Relaxed structures from a DFT study of Si on In's site at the In core of the Lomer edge dislocation in InP (F-43m)

They can include metastable forms and reference structures, such as a clean host or a free molecule. Learned potentials proposed many of the starting structures, and made any amorphous part.

The defect in the dipole's cell (In279P280Si, charge +3), relaxed in r2SCAN:
560
Lattice="20.6708 -20.9767 -2.0937 20.6722 20.9767 2.0832 0 0 16.707" pbc="T T T"
In 12.41 -1.17 -0.063
In 20.7 -18.757 -0.007
P 22.861 -17.252 -0.008
P 18.728 -17.205 -0.004
In 21.264 -12.773 -0.006
In 25.408 -12.815 -0.015
In 17.213 -12.653 -0.003
In 13.135 -12.46 -0.003
P 23.356 -11.274 -0.01
P 27.553 -11.346 -0.009
P 19.282 -11.2 -0.004
P 11.022 -11.107 -0.001
P 15.233 -11.105 -0.003
In 8.934 -6.953 -0.016
In 13.089 -6.925 -0.023
In 17.188 -6.83 -0.011
In 21.206 -6.746 -0.006
In 25.358 -6.735 -0.007
In 29.581 -6.645 -0.008
In 33.802 -6.645 -0.009
P 10.996 -5.547 -0.042
P 6.965 -5.402 -0.045
P 15.094 -5.424 -0.03
P 19.121 -5.227 -0.01
P 23.233 -5.224 -0.008
P 27.412 -5.173 -0.008
P 35.972 -5.172 -0.01
P 31.692 -5.057 -0.008
In 1.552 -0.763 -0.002
In 5.694 -0.841 -0.006
In 16.346 -0.834 -0.015
In 20.488 -0.762 -0.007
In 24.69 -0.733 -0.006
In 38.694 -0.733 -0.01
In 28.969 -0.646 -0.007
In 34.416 -0.646 -0.009
P 9.113 -2.617 1.955
P 12.926 -2.64 1.99
In 13.517 2.043 2.047
P 20.221 -20.198 2.083
In 23.123 -15.777 2.083
In 19.001 -15.74 2.085
P 25.287 -14.318 2.082
P 21.11 -14.246 2.084
P 17.116 -14.078 2.087
In 19.295 -9.752 2.082
In 23.371 -9.771 2.081
In 27.548 -9.793 2.081
In 11.023 -9.706 2.082
In 15.219 -9.699 2.078
P 8.916 -8.338 2.077
P 13.116 -8.321 2.069
P 25.449 -8.256 2.081
P 17.262 -8.244 2.08
P 21.317 -8.226 2.081
P 29.619 -8.202 2.08
In 11.01 -4.235 2.088
In 7.029 -4.035 2.068
In 15.024 -4.04 2.068
In 18.916 -3.773 2.081
In 23.024 -3.742 2.081
In 27.264 -3.661 2.081
In 36.12 -3.661 2.079
In 31.692 -3.507 2.08
P 5.253 -2.279 2.085
P 16.791 -2.274 2.077
P 20.882 -2.218 2.08
P 25.046 -2.205 2.082
P 38.338 -2.204 2.078
P 29.363 -2.114 2.081
P 34.021 -2.114 2.079
In 8.54 2.036 2.05
In 4.213 2.2 2.075
In 17.835 2.204 2.071
In 22.015 2.219 2.081
In 26.105 2.25 2.082
In 37.282 2.252 2.079
In 29.918 2.758 2.081
In 33.47 2.759 2.081
P 11.024 3.233 2.078
P 6.481 3.604 2.087
P 15.572 3.616 2.088
P 19.857 3.73 2.083
P 23.987 3.77 2.083
P 27.81 4.071 2.082
P 35.577 4.073 2.081
P 31.693 4.473 2.082
In 8.945 8.026 2.083
In 13.099 8.029 2.083
In 17.316 8.178 2.083
In 21.454 8.207 2.084
In 25.501 8.32 2.082
In 29.582 8.516 2.082
P 11.021 9.616 2.084
P 15.162 9.635 2.084
P 19.368 9.715 2.083
P 23.437 9.78 2.085
P 27.481 9.867 2.081
In 17.355 14.243 2.084
In 21.507 14.231 2.083
In 25.538 14.163 2.066
P 23.591 15.748 2.082
P 19.48 15.753 2.082
In 20.7 -18.758 4.173
P 22.861 -17.252 4.173
P 18.728 -17.206 4.172
In 21.26 -12.77 4.173
In 25.406 -12.814 4.178
In 17.205 -12.643 4.173
In 13.133 -12.453 4.174
P 23.354 -11.272 4.174
P 27.552 -11.345 4.171
P 19.278 -11.195 4.173
P 11.022 -11.096 4.174
P 15.225 -11.089 4.173
In 8.92 -6.966 4.174
In 13.118 -6.956 4.173
In 17.197 -6.833 4.173
In 21.211 -6.749 4.17
In 25.36 -6.736 4.169
In 29.582 -6.646 4.168
In 33.802 -6.645 4.167
P 11.014 -5.598 4.174
P 6.948 -5.421 4.174
P 15.101 -5.426 4.173
P 19.128 -5.229 4.171
P 23.236 -5.226 4.17
P 27.413 -5.173 4.169
P 35.971 -5.172 4.167
P 31.692 -5.057 4.168
In 9.093 -1.523 4.174
In 12.96 -1.509 4.174
In 1.537 -0.768 4.176
In 5.629 -0.832 4.175
In 16.42 -0.835 4.173
In 20.505 -0.77 4.172
In 24.694 -0.735 4.17
In 38.69 -0.734 4.166
In 28.971 -0.647 4.169
In 34.415 -0.647 4.168
P 7.945 0.656 4.174
P 14.108 0.666 4.173
P 3.72 0.774 4.175
P 18.326 0.776 4.172
P 22.493 0.777 4.171
P 26.703 0.83 4.17
P 36.684 0.832 4.167
P 30.577 1.377 4.169
P 32.81 1.378 4.168
In 11.023 4.839 4.174
In 6.666 5.115 4.175
In 15.385 5.123 4.173
In 19.595 5.205 4.173
In 23.713 5.233 4.172
In 27.696 5.502 4.171
In 35.691 5.504 4.169
In 31.694 5.822 4.17
P 8.923 6.455 4.174
P 13.123 6.457 4.173
P 17.433 6.668 4.173
P 21.609 6.735 4.174
P 25.598 6.895 4.172
P 29.588 7.133 4.172
P 33.799 7.134 4.171
In 11.021 11.181 4.173
In 15.165 11.188 4.173
In 19.349 11.216 4.172
In 23.428 11.234 4.167
In 27.486 11.266 4.166
P 17.266 12.724 4.172
P 25.461 12.746 4.159
P 13.094 12.776 4.173
P 21.403 12.757 4.171
In 19.689 17.236 4.171
In 23.797 17.205 4.17
P 21.831 18.759 4.169
P 20.227 -20.202 6.26
In 23.127 -15.779 6.263
In 19.004 -15.741 6.259
P 25.302 -14.336 6.268
P 21.113 -14.248 6.26
P 17.117 -14.079 6.258
In 19.293 -9.751 6.262
In 23.367 -9.763 6.259
In 27.549 -9.79 6.258
In 11.022 -9.706 6.265
In 15.219 -9.698 6.268
P 8.916 -8.338 6.272
P 13.116 -8.321 6.278
P 25.449 -8.254 6.259
P 17.261 -8.243 6.265
P 21.313 -8.221 6.261
P 29.619 -8.2 6.258
In 11.01 -4.236 6.259
In 7.029 -4.035 6.28
In 15.024 -4.04 6.279
In 18.916 -3.774 6.263
In 23.023 -3.742 6.259
In 27.264 -3.661 6.258
In 36.12 -3.661 6.256
In 31.692 -3.508 6.257
P 5.253 -2.279 6.265
P 16.79 -2.275 6.268
P 20.882 -2.219 6.263
P 25.046 -2.205 6.259
P 38.338 -2.204 6.255
P 29.363 -2.115 6.258
P 34.021 -2.114 6.256
In 8.54 2.037 6.298
In 13.517 2.043 6.299
In 4.213 2.2 6.276
In 17.834 2.203 6.273
In 22.015 2.218 6.262
In 26.104 2.249 6.259
In 37.282 2.251 6.255
In 29.918 2.757 6.257
In 33.47 2.758 6.257
P 11.024 3.233 6.269
P 6.481 3.604 6.263
P 15.572 3.616 6.258
P 19.857 3.728 6.261
P 23.987 3.769 6.259
P 27.81 4.07 6.258
P 35.577 4.072 6.256
P 31.693 4.471 6.257
In 8.945 8.027 6.265
In 13.099 8.03 6.263
In 17.318 8.179 6.262
In 21.461 8.215 6.26
In 25.505 8.326 6.259
In 29.583 8.524 6.258
P 11.021 9.616 6.263
P 15.163 9.636 6.262
P 19.37 9.716 6.261
P 23.444 9.792 6.259
P 27.483 9.877 6.258
In 25.523 14.148 6.258
In 17.353 14.242 6.26
In 21.504 14.232 6.259
P 23.589 15.749 6.258
P 19.477 15.753 6.26
P 9.113 -2.618 6.393
P 12.925 -2.64 6.358
In 20.706 -18.758 8.348
P 22.872 -17.26 8.349
P 18.732 -17.207 8.348
In 21.264 -12.771 8.348
In 25.405 -12.806 8.347
In 17.212 -12.652 8.348
In 13.134 -12.46 8.349
P 23.352 -11.268 8.347
P 27.554 -11.342 8.347
P 19.281 -11.199 8.348
P 11.022 -11.107 8.348
P 15.232 -11.104 8.349
In 25.358 -6.733 8.347
In 29.581 -6.644 8.346
In 33.802 -6.644 8.345
P 23.233 -5.223 8.35
P 27.412 -5.172 8.347
P 35.972 -5.171 8.345
P 31.692 -5.056 8.346
In 24.69 -0.734 8.348
In 38.694 -0.733 8.343
In 28.969 -0.647 8.346
In 34.416 -0.647 8.345
P 22.487 0.773 8.348
P 26.7 0.829 8.347
P 36.686 0.831 8.344
P 30.577 1.377 8.345
P 32.81 1.378 8.345
In 23.712 5.232 8.348
In 27.696 5.502 8.345
In 35.693 5.504 8.344
In 31.694 5.822 8.344
P 17.431 6.665 8.35
P 21.609 6.735 8.346
P 25.598 6.894 8.345
P 29.589 7.133 8.343
P 33.8 7.133 8.343
In 15.166 11.189 8.35
In 19.35 11.218 8.349
P 17.266 12.724 8.349
P 21.404 12.758 8.348
In 19.689 17.235 8.349
In 23.797 17.205 8.347
P 21.831 18.759 8.349
In 8.933 -6.953 8.364
In 13.089 -6.925 8.37
In 17.187 -6.829 8.357
In 21.205 -6.744 8.35
P 10.996 -5.547 8.39
P 6.964 -5.402 8.393
P 15.093 -5.423 8.378
P 19.12 -5.226 8.354
In 12.408 -1.17 8.412
In 1.552 -0.764 8.354
In 5.694 -0.842 8.355
In 16.345 -0.835 8.361
In 20.488 -0.763 8.351
P 7.913 0.628 8.364
P 14.126 0.637 8.361
P 3.746 0.746 8.354
P 18.298 0.75 8.351
In 11.023 4.844 8.359
In 6.68 5.082 8.373
In 15.385 5.114 8.353
In 19.595 5.204 8.35
P 8.921 6.453 8.356
P 13.126 6.457 8.352
In 11.022 11.184 8.351
In 23.428 11.235 8.35
In 27.486 11.266 8.35
P 25.461 12.746 8.357
P 13.095 12.777 8.35
In 9.681 -1.125 8.464
P 20.248 -20.206 10.436
In 23.127 -15.78 10.435
In 19.005 -15.743 10.436
P 25.291 -14.32 10.435
P 21.114 -14.249 10.436
P 17.119 -14.082 10.437
In 19.299 -9.755 10.437
In 23.37 -9.764 10.436
In 27.549 -9.788 10.435
In 11.024 -9.718 10.439
In 15.226 -9.709 10.437
P 8.917 -8.354 10.442
P 13.121 -8.342 10.44
P 17.267 -8.252 10.439
P 25.45 -8.253 10.435
P 21.315 -8.222 10.437
P 29.62 -8.199 10.434
In 18.898 -3.762 10.442
In 23.015 -3.737 10.438
In 27.26 -3.659 10.435
In 36.121 -3.659 10.433
In 31.691 -3.506 10.434
P 5.247 -2.279 10.439
P 16.777 -2.266 10.449
P 20.872 -2.215 10.44
P 25.041 -2.204 10.436
P 38.341 -2.203 10.432
P 29.361 -2.114 10.435
P 34.022 -2.113 10.433
In 13.526 2.041 10.45
In 4.222 2.186 10.444
In 17.833 2.196 10.44
In 22.012 2.218 10.437
In 26.103 2.25 10.435
In 37.286 2.252 10.431
In 29.918 2.758 10.433
In 33.471 2.758 10.433
P 11.03 3.225 10.439
P 15.577 3.615 10.444
P 19.854 3.725 10.437
P 23.986 3.768 10.436
P 27.81 4.07 10.433
P 35.579 4.071 10.432
P 31.694 4.472 10.432
In 8.947 8.031 10.441
In 13.1 8.03 10.44
In 17.317 8.18 10.437
In 21.455 8.208 10.435
In 25.502 8.32 10.434
In 29.582 8.516 10.433
P 11.023 9.618 10.439
P 15.163 9.637 10.438
P 19.368 9.716 10.436
P 23.438 9.78 10.432
P 27.481 9.867 10.434
In 17.355 14.244 10.438
In 21.507 14.231 10.436
P 23.591 15.748 10.435
P 19.48 15.753 10.438
In 11.022 -4.145 10.476
In 7.057 -3.989 10.493
In 14.98 -3.998 10.466
P 12.938 -2.568 10.467
In 8.569 1.986 10.462
P 6.506 3.564 10.473
In 25.538 14.163 10.45
P 9.099 -2.508 10.62
In 20.707 -18.759 12.524
P 22.872 -17.26 12.521
P 18.733 -17.208 12.524
In 21.264 -12.772 12.524
In 25.405 -12.806 12.523
In 17.212 -12.652 12.526
In 13.136 -12.461 12.527
P 23.353 -11.269 12.524
P 27.554 -11.342 12.522
P 19.282 -11.2 12.525
P 11.022 -11.111 12.527
P 15.233 -11.104 12.526
In 8.943 -6.96 12.528
In 13.107 -6.95 12.527
In 17.196 -6.834 12.527
In 21.207 -6.745 12.525
In 25.358 -6.733 12.524
In 29.581 -6.644 12.523
In 33.802 -6.644 12.522
P 11.019 -5.581 12.528
P 6.938 -5.459 12.528
P 15.102 -5.44 12.527
P 19.124 -5.227 12.526
P 23.234 -5.223 12.525
P 27.412 -5.172 12.523
P 35.971 -5.171 12.521
P 31.692 -5.056 12.522
Si 9.564 -1.359 12.528
In 12.23 -1.239 12.528
In 5.742 -0.866 12.528
In 1.58 -0.766 12.529
In 16.26 -0.824 12.526
In 20.455 -0.76 12.525
In 24.678 -0.733 12.524
In 38.706 -0.732 12.52
In 28.966 -0.646 12.523
In 34.42 -0.645 12.521
P 8.133 0.409 12.528
P 13.973 0.589 12.527
P 3.796 0.734 12.529
P 18.245 0.739 12.525
P 22.466 0.769 12.524
P 26.693 0.828 12.524
P 36.694 0.831 12.52
P 30.577 1.377 12.522
P 32.811 1.378 12.522
In 11.024 4.836 12.527
In 6.67 5.113 12.528
In 15.389 5.122 12.526
In 19.594 5.202 12.525
In 23.711 5.231 12.524
In 27.695 5.501 12.522
In 35.694 5.502 12.521
In 31.695 5.82 12.522
P 8.925 6.457 12.528
P 13.125 6.456 12.527
P 17.435 6.671 12.526
P 21.608 6.734 12.524
P 25.597 6.892 12.522
P 29.589 7.13 12.521
P 33.8 7.131 12.521
In 11.022 11.184 12.527
In 15.165 11.189 12.526
In 19.347 11.216 12.525
In 23.416 11.222 12.521
In 27.485 11.259 12.525
P 17.265 12.725 12.526
P 25.45 12.724 12.521
P 13.094 12.778 12.527
P 21.401 12.756 12.524
In 19.693 17.238 12.526
In 23.799 17.203 12.524
P 21.836 18.76 12.526
P 9.099 -2.508 14.434
P 20.227 -20.201 14.613
In 23.128 -15.78 14.608
In 19.006 -15.743 14.613
P 25.303 -14.336 14.602
P 21.114 -14.249 14.611
P 17.119 -14.082 14.615
In 19.299 -9.756 14.615
In 23.369 -9.764 14.612
In 27.549 -9.79 14.611
In 11.024 -9.718 14.615
In 15.226 -9.709 14.616
P 8.917 -8.354 14.613
P 13.121 -8.342 14.615
P 17.267 -8.253 14.613
P 25.45 -8.254 14.611
P 21.315 -8.223 14.613
P 29.619 -8.2 14.611
In 11.023 -4.144 14.579
In 7.057 -3.99 14.562
In 14.981 -3.999 14.589
In 18.899 -3.763 14.61
In 23.015 -3.737 14.612
In 27.261 -3.659 14.611
In 36.121 -3.659 14.609
In 31.691 -3.506 14.61
P 12.94 -2.569 14.589
P 5.247 -2.279 14.618
P 16.778 -2.266 14.603
P 20.872 -2.215 14.611
P 25.041 -2.204 14.612
P 38.341 -2.203 14.608
P 29.361 -2.114 14.611
P 34.022 -2.113 14.609
In 8.57 1.986 14.594
In 13.526 2.041 14.603
In 4.222 2.186 14.614
In 17.832 2.196 14.611
In 22.012 2.217 14.612
In 26.103 2.25 14.612
In 37.286 2.252 14.608
In 29.918 2.757 14.61
In 33.471 2.758 14.61
P 11.03 3.225 14.616
P 6.506 3.564 14.583
P 15.577 3.615 14.609
P 19.854 3.724 14.612
P 23.985 3.768 14.612
P 27.81 4.07 14.611
P 35.579 4.071 14.61
P 31.694 4.472 14.61
In 8.947 8.03 14.614
In 13.1 8.03 14.614
In 17.316 8.18 14.615
In 21.454 8.208 14.612
In 25.499 8.319 14.611
In 29.582 8.514 14.611
P 11.023 9.618 14.616
P 15.162 9.637 14.614
P 19.368 9.716 14.614
P 23.437 9.781 14.612
P 27.48 9.864 14.611
In 25.509 14.133 14.612
In 17.353 14.243 14.615
In 21.503 14.23 14.613
P 23.586 15.746 14.612
P 19.477 15.753 14.614
In 9.682 -1.126 16.59
P 7.914 0.628 16.692
P 14.127 0.637 16.692
P 3.746 0.746 16.704
P 18.299 0.751 16.7
P 22.487 0.774 16.701
P 26.7 0.83 16.701
P 36.686 0.832 16.697
P 30.577 1.378 16.699
P 32.81 1.379 16.699
In 11.023 4.844 16.696
In 6.681 5.082 16.684
In 15.384 5.114 16.7
In 19.594 5.203 16.699
In 23.711 5.231 16.701
In 27.695 5.501 16.7
In 35.694 5.502 16.699
In 31.695 5.821 16.699
P 8.921 6.453 16.7
P 13.125 6.456 16.702
P 17.43 6.665 16.702
P 21.607 6.734 16.701
P 25.596 6.892 16.7
P 29.588 7.13 16.7
P 33.8 7.131 16.699
In 11.022 11.183 16.704
In 15.165 11.188 16.703
In 19.347 11.217 16.703
In 23.416 11.222 16.703
In 27.485 11.258 16.698
P 17.264 12.724 16.703
P 25.45 12.724 16.702
P 13.094 12.778 16.704
P 21.401 12.757 16.702
In 19.693 17.238 16.701
In 23.799 17.203 16.701
P 21.836 18.761 16.7
